First-principles data

(1 0 0)-oriented PtGe2 surface in Pnnm, orthorhombic, thickness t = 5.8 Å by rSCAN (remark: doubtful: it includes the strain energy of another functional's geometry) -> surface energy 1.54 J/m²
(1 0 0)-oriented YNbO4 surface in P21, monoclinic, thickness t = 5.1 Å by DFT (PBE) (remark: doubtful: it includes the strain energy of another functional's geometry) -> surface energy 0.87 J/m²